Calculated properties

1. MoW2NbS8 in P3m1, No. 156, -1% biaxial strain in the (0001) plane: PBE+D3(BJ) density of electronic states g(E) within roughly 0.4 eV on either side of the Fermi level 0.188 states/eV per atom, ΔE vs. the undeformed cell 3.368 meV per atom, avg. in-plane stress (+ = tension) -2.929 GPa
2. Mn2Hf in P63/mmc, No. 194, -2% biaxial strain in the (11-20) plane: revPBE density of electronic states g(E) within roughly 0.4 eV on either side of the Fermi level 1.257 states/eV per atom
3. Nb2VN3 in C2/m, No. 12: DFT (PBE) density of electronic states g(E) within roughly 0.4 eV on either side of the Fermi level 0.573 states/eV per atom
4. TaWSe2Te2 in P3m1, +0.75% biaxial strain in the (0001) plane: DFT (LDA) (remark: doubtful) density of electronic states g(E) within roughly 0.4 eV on either side of the Fermi level 0.459 states/eV per atom
5. Ga6N3P2As in P3m1, No. 156: DFT (LDA) density of electronic states g(E) within roughly 0.4 eV on either side of the Fermi level 0.074 states/eV per atom
6. CsCl-type PdCu: PW91 (remark: doubtful) density of electronic states g(E) within roughly 0.4 eV on either side of the Fermi level 0.653 states/eV per atom
7. Au10HfCa in P6/mmm, No. 191, on the lattice of CaHfPd10: DFT (PBEsol) density of electronic states g(E) within roughly 0.4 eV on either side of the Fermi level 0.431 states/eV per atom
8. CaCu3Os4O12 in Im-3: DFT (PBEsol) density of electronic states g(E) within roughly 0.4 eV on either side of the Fermi level 0.790 states/eV per atom, spin polarization around the Fermi energy 1.04 %, largest local spin magnetic moment μ_spin 0.151 μB
9. GeSi9C2 in Cm, No. 8, +3% biaxial strain in the (010) plane, other dimensions held: DFT (PBEsol) density of electronic states g(E) within roughly 0.4 eV on either side of the Fermi level 0.140 states/eV per atom, ΔE vs. the undeformed cell 24.01 meV per atom, avg. in-plane stress (+ = tension) 7.394 GPa
10. NbMoWO9 in P4mm, No. 99, on the lattice of WMoIrO9: DFT (PBE) density of electronic states g(E) within roughly 0.4 eV on either side of the Fermi level 0.318 states/eV per atom
11. Mn2PtGa in Pmmm: DFT (PBEsol) density of electronic states g(E) within roughly 0.4 eV on either side of the Fermi level 0.782 states/eV per atom, largest local spin magnetic moment μ_spin 3.064 μB
12. Zn17La2 in R-3m, No. 166: MS2 density of electronic states g(E) within roughly 0.4 eV on either side of the Fermi level 0.265 states/eV per atom